{"compound": "TaMo5", "space_group": "P-3m1", "method": "r2SCAN+D3(BJ)-ATM+SOC", "DOS near E_F (about ±0.2 eV) [states/eV per atom]": 0.497}
{"compound": "SrNi2V2O8", "space_group": "R-3", "system": "neutral V vacancy, 52-atom cell", "method": "r²SCAN", "net μ_spin per cell [μB]": 3, "largest single-site spin moment (m_max) [μB]": 1.674}
{"compound": "tantalum arsenide", "space_group": "I41md", "system": "Zr on the Ta site (ZrTa), substitution level 1/18", "method": "r2SCAN+D3(BJ)+SOC", "remark": "doubtful", "ΔE_sub [eV]": -1.04}
{"compound": "titanium niobium tantalum carbide (Ti2Nb3Ta2C7)", "space_group": "Cm", "system": "neutral Ta-on-Ti antisite defect (TaTi) (site 2 of 2), supercell of 42 atoms", "method": "PBEsol", "DOS near E_F (about ±0.4 eV) [states/eV per atom]": 0.328}
{"compound": "Y8FeGa2", "space_group": "C2/m", "system": "(110) surface, 4.8 Å film", "method": "r²SCAN", "E_surf [J/m2]": 0.90}
{"compound": "niobium selenide (Nb5Se4)", "space_group": "I4/m", "system": "(110)-oriented surface, 13.9-Å-thick slab", "method": "PBEsol", "E_surf [J/m2]": 0.76}
{"compound": "MgLaZnIn2 intermetallic", "space_group": "I-4m2", "system": "(100)-oriented surface, 4.5-Å-thick slab", "method": "r2SCAN+rVV10", "DOS near E_F (about ±0.2 eV) [states/eV per atom]": 0.567}
{"compound": "platinum", "system": "(10-10)-oriented film, thickness ~10 Å, Ag replacing the outermost Pt atoms", "method": "PBEsol", "DOS near E_F (about ±0.2 eV) [states/eV per atom]": 0.779}
{"compound": "PbCdBr2I2", "space_group": "C2/m", "system": "neutral Br-on-I antisite defect (BrI), 36-atom cell, chemical potentials of the pure elements", "method": "HSE06+D3(BJ)", "remark": "doubtful: it includes the strain energy of another functional's geometry", "formation enthalpy [eV]": -0.19}
{"compound": "GdAuSn", "space_group": "P63mc", "method": "PBEsol", "magnetization M [μB/atom]": 2.33}
{"compound": "ordered Rb0.5K2.5P", "space_group": "P3m1", "method": "PET-OMAD-S (machine-learned potential)", "modulus of rigidity (Hill average) [GPa]": 6.12, "aggregate Young's modulus Y (VRH) [GPa]": 15.97, "elastic stiffness coefficient c11 [GPa]": 23.37, "elastic stiffness coefficient c12 [GPa]": 13.08, "elastic stiffness coefficient c13 [GPa]": 5.84, "elastic stiffness coefficient c33 [GPa]": 26.87}
{"compound": "Y5Rh2Pt intermetallic", "space_group": "Fmmm", "system": "neutral missing Y atom (VY) (4-fold site), 32-atom cell, chemical potentials of the pure elements", "method": "PET-MAD-S 1.6 (machine-learned potential)", "remark": "doubtful: it relaxed to a cell whose proportions differ from the given one's by over 8%", "formation enthalpy [eV]": 1.25}
{"compound": "CdHg2Te3", "space_group": "F222", "system": "(110) surface, 6.0 Å film", "method": "LDA", "electron affinity [eV]": 4.56}
{"compound": "Hg3S2Se", "space_group": "Cmc21", "method": "PBEsol", "remark": "without LO-TO splitting", "highest-frequency Γ mode without LO–TO splitting [cm^-1]": 275}
{"compound": "TiRh6Al5 intermetallic", "space_group": "Cmmm", "system": "(010)-oriented surface, 6.3-Å-thick slab", "method": "LDA", "remark": "doubtful", "DOS near E_F (about ±0.2 eV) [states/eV per atom]": 0.697}
{"compound": "HfSn3S6Se2", "space_group": "C2/m", "system": "P on the S site (PS) (next to 3 Sn), substitution level 1/12", "method": "PBEsol", "remark": "doubtful", "net μ_spin per cell [μB]": 0.146, "largest single-site spin moment (m_max) [μB]": 0.043}
{"compound": "Zr3Ta4C7", "space_group": "P-1", "system": "neutral C vacancy (site 2 of 4), 42-atom cell", "method": "PBEsol", "DOS near E_F (about ±0.4 eV) [states/eV per atom]": 0.249}
{"compound": "La2BiTe", "space_group": "I41/amd", "system": "(110) surface, 9.2 Å film", "method": "r2SCAN+SOC", "DOS near E_F (about ±0.2 eV) [states/eV per atom]": 0.605}
{"compound": "zirconium iridium nickel silicide (Zr2IrNi3Si4)", "space_group": "P-4m2", "system": "neutral missing Ir atom (VIr), supercell of 40 atoms", "method": "r²SCAN", "mean outward displacement of first-shell atoms from the defect site [angstrom]": -0.210, "max. displacement of host atoms [angstrom]": 0.211}
{"compound": "strontium copper hafnium selenide (Sr2Cu2HfSe5)", "space_group": "C2/m", "method": "PET-OMat-S (machine-learned potential)", "modulus of rigidity (Hill average) [GPa]": 23.99, "aggregate Young's modulus Y (VRH) [GPa]": 61.39, "isotropic Poisson ratio (VRH)": 0.279, "polycrystalline P-wave velocity [km/s]": 3.569, "polycrystalline shear wave velocity [km/s]": 1.975, "Debye temperature derived from elastic moduli [K]": 228.2}
{"compound": "Zr6SiSb2", "space_group": "P31m", "system": "neutral Sb-on-Zr antisite defect (SbZr) (11-fold site), 27-atom cell, chemical potentials of the pure elements", "method": "HSE06", "remark": "doubtful: it includes the strain energy of another functional's geometry", "formation enthalpy [eV]": 1.97}
{"compound": "Hf4Zr3Ti3Rh2 intermetallic", "space_group": "R-3m", "method": "PET-OMAD-S (machine-learned potential)", "volume [Å³/atom]": 19.0}
{"compound": "vanadium boride (V3B2)", "space_group": "P4/mbm", "system": "Pb on the vanadium site (Pb_V) (6-fold site), substitution level 1/18", "method": "r²SCAN", "DOS near E_F (about ±0.4 eV) [states/eV per atom]": 0.402}
{"compound": "TaMoS2Se2", "space_group": "P3m1", "system": "I on the Se site (ISe) (site 1 of 4), substitution level 1/12", "method": "TASK", "DOS near E_F (about ±0.4 eV) [states/eV per atom]": 0.430}